Simulation summary

crystal; symmetry; case; theory; remark; result
alpha-Al2O3; R-3c; N–Mg complex (NO–MgAl), charge 0, spin 1, about C1 symmetry, nucleus: Mg with 5 O at 1.90 to 2.13 Å and 1 N at 2.30 Å, part of the defect, 2.3 Å from the atom with the most spin; r2SCAN on HSE06 geometries; -; "²⁵Mg NQCC 7.76 MHz; spin density integrated over the atom's Voronoi cell 0.016 electrons"
AlCl3 adsorbed on the mixed aluminum/rhodium-terminated (110) face of RhAl already covered with 3.0 CH2CHCH2 species per square nanometer; -; supercell area of 1.01 nm²; rev-vdW-DF2; this method missed its lab check on clean surfaces; surface binding energy of the adsorbate, E_b (negative if bound) -2.30 eV
clean Co(0001); -; "surface Co atom (bonded to 9 Co, and to 2 C of the adsorbate; 0.1 Å above the adsorbate-free surface's top heavy atom) beside intact adsorbed CoCp2, 1.19 nm⁻² coverage"; PBEsol ΔSCF on r2SCAN+rVV10 geometries; "its lab check passed, but had no case like this; partly dissociated, with a bond stretched by over 18%; its calibration, in a metal, may not carry over; at best metastable, as a reacted form is lower; about the mean of a spin-split line"; Co 2p3/2 BE (vs. E_F, one-point calibration to experiment) 778.15 eV
wurtzite AlN with Mg on 25% of the cation sites and Hf on 25% of the cation sites, with the dopants confined to every second basal plane; -; stress-free, Al24Mg12Hf12N48 cell, lowest unconstrained path found for polarization reversal in 48 formula units; HSE06 on r2SCAN+rVV10 geometries; not checked against measurements; energy barrier to polarisation reversal, ΔE_b 34.2 meV per formula unit